Q: What does DFT-r2SCAN give for neutral hydrogen at an interstitial site (H_i) in PdPt6Mg (No. 225) (32-site supercell, all Δμ = 0 relative to the elemental phases)?
A: The formation enthalpy is 0.50 eV.

Task: estimate the MACE-MPA-0 (machine-learned potential) result for a neutral magnesium vacancy (V_Mg) (next to 3 S and 1 Se) in Zn4Mg3S2Se5 (No. 160) (42-site supercell, all Δμ = 0 relative to the elemental phases).
Answer: formation enthalpy 4.71 eV

Q: What does rVV10 give for a neutral selenium antisite on the sulfur site (Se_S) (site 1 of 2) in Sn4TiS2Se8 (No. 156) (60-site supercell, all Δμ = 0 relative to the elemental phases) (remark: doubtful: the cells may differ in a second way, such as a distortion that only some of them made, so their differences needn't come from the stated change)?
A: The formation enthalpy is 0.21 eV.

Task: estimate the DFT-r2SCAN result for a neutral tin vacancy (V_Sn) in BiSn4In10 (No. 87) (30-site supercell, all Δμ = 0 relative to the elemental phases) (remark: doubtful).
Answer: formation enthalpy -0.12 eV

Q: What does DFT-HSE06 give for a neutral uranium vacancy (V_U) in Cs2UO2Cl4 (cesium uranyl chloride) (No. 12) (36-site supercell, all Δμ = 0 relative to the elemental phases) (remark: doubtful: it includes the strain energy of another functional's geometry)?
A: The formation enthalpy is 17.41 eV.

Q: What does vdW-DF give for a neutral Sn vacancy (site 2 of 2) in MgCd2Sn2Se5 (Cm) (30-atom cell, from the pure elements) (remark: doubtful: it includes the strain energy of another functional's geometry)?
A: The formation enthalpy is 0.57 eV.

Q: What does DFT-HSE06 give for a neutral sulfur vacancy (Vac_S) (next to 2 Mo and 1 V) in a sheet of NbMoVS6 (27-site supercell, all Δμ = 0 relative to the elemental phases) (remark: doubtful: it includes the strain energy of another functional's geometry)?
A: The formation enthalpy is 2.65 eV.

Q: What does r2SCAN+rVV10 give for a neutral tellurium vacancy (V_Te) (next to 6 Pb) in SnPb3Se2Te2 (No. 99) (32-site supercell, all Δμ = 0 relative to the elemental phases)?
A: The formation enthalpy is 2.17 eV.

Q: What does PET-OMat-S (machine-learned potential) give for a neutral Ga-on-Al antisite (site 5 of 5) in GaAl7N8 (Amm2) (64-atom cell, from the pure elements)?
A: The formation enthalpy is 2.36 eV.

Q: What does DFT-PBEsol give for a neutral ruthenium vacancy (V_Ru) (8-fold site) in Ru5WSi4 (No. 123) (40-site supercell, all Δμ = 0 relative to the elemental phases)?
A: The formation enthalpy is 2.53 eV.

Task: estimate the SCAN result for the neutral fluorine self-interstitial (F_i) in TcCs2F6 (No. 164) (27-site supercell, all Δμ = 0 relative to the elemental phases) (remark: doubtful: it includes the strain energy of another functional's geometry).
Answer: formation enthalpy -2.29 eV

Q: What does DFT-r2SCAN give for a neutral F vacancy (5-fold site) in Fr4TlF5 (I4) (40-atom cell, from the pure elements)?
A: The formation enthalpy is 5.20 eV.

Q: What does r2SCAN+D3(BJ)-ATM give for a neutral zinc vacancy (V_Zn) (site 2 of 5) in Zn5MgS5Te (No. 156) (48-site supercell, all Δμ = 0 relative to the elemental phases) (remark: doubtful)?
A: The formation enthalpy is 3.15 eV.

Q: What does MACE-MPA-0 (machine-learned potential) give for a neutral Zr interstitial in ZrPt2Si2 (P4/nmm) (40-atom cell, from the pure elements) (remark: doubtful)?
A: The formation enthalpy is 3.06 eV.

Task: estimate the BEEF-vdW result for neutral helium at an interstitial site (He_i) in La8SiBi5 (No. 82) (28-site supercell, all Δμ = 0 relative to the elemental phases) (remark: doubtful: it includes the strain energy of another functional's geometry).
Answer: formation enthalpy 1.06 eV

Q: What does rSCAN give for a neutral oxygen vacancy (V_O) (next to 3 Sc and 1 Zn) in ordered Sc2Cd0.5Zn0.5O4 (No. 216) (28-site supercell, all Δμ = 0 relative to the elemental phases) (remark: doubtful: it includes the strain energy of another functional's geometry)?
A: The formation enthalpy is 6.16 eV.